| Crystal | System | Method | Remark | ⁶⁷Zn C_Q [MHz] |
|---|---|---|---|---|
| amorphous InGaZnO4 (cooled at 270 K/ps) | Zn atom (bonded to 6 O at 1.96 to 2.44 Å), defect-free, quenched sample 7 | HSE06 on r2SCAN geometries | such values missed their lab check; a learned potential made the glass | -19.7 |